DFT results

ordered Si0.875Ge0.125 (space group P-43m, cubic), Sn_Ge defect, site fraction 1/4 | TPSS (remark: doubtful: it includes the strain energy of another functional's geometry) | ΔE_sub: 0.58 eV
Al2TaNbN4O2 (space group P1, triclinic), Si_N defect (site 3 of 4), site fraction 1/12 | DFT-PBE (remark: doubtful: it includes the strain energy of another functional's geometry) | ΔE_sub: 4.89 eV
Nb3Al5 (space group Pmmm), Hg substituting for Al (site 1 of 4), 1 in 20 | DFT-PBEsol | ΔE_sub: 0.79 eV
ordered In0.5Al1.5O3 (space group R3, rhombohedral), Mg_In defect, site fraction 1/4 | DFT-PBE | ΔE_sub: -0.87 eV